Simulation summary

Calculations on Hf$_{2}$ZrTiO$_{8}$ in Cmm2 (+2.4% biaxial strain in the (001) plane) with PBEsol yield an elastic strain energy of 14.93 meV per atom and a ⟨σ$_{∥}$⟩ (tension positive) of 8.021 GPa.

Calculations on 1T-MnSe$_{2}$ (+2.25% biaxial strain in the (0001) plane) with HSE06 yield a calculated bandgap of 0.0 eV.

Calculations on V$_{6}$SnSb in Pm-3 with PBEsol yield a cell volume per atom of 15 Å³ per atom.

With r2SCAN+D4, we obtain for CuZnAs in P6$_{3}$mc (+2.4% biaxial strain in the (11-20) plane, other dimensions held) an average DOS within approximately ±0.2 eV of the Fermi level of 0.056 states/eV per atom.

Calculations on vacancy-ordered double perovskite Rb$_{2}$PtBr$_{6}$ in Fm-3m with PBEsol yield a cell volume per atom of 31 Å³ per atom.

Calculations on Mg2Cd2ZnTe5 in Imm2 with PBEsol yield a cell volume per atom of 33 Å³ per atom.

With PET-OMat-S (machine-learned potential), we obtain for ScCoPtAg in Pmmm a Γ-point frequency of the computational cell's topmost phonon branch of 257.8 cm⁻¹.

Calculations on MgZrZn in P4/nmm with LDA yield a cell volume per atom of 19 Å³ per atom.